Computed values

Compound & Symmetry & Case & Theory & Mean atomic volume [Å³/atom] \\
\hline
InGa₂AlSe₆ & R3, rhombohedral & - & PET-MAD-S 1.6 (machine-learned potential) & 22 \\
Sr₂BiTaO₆ & Pmm2, orthorhombic & P = 6 GPa & LDA & 15 \\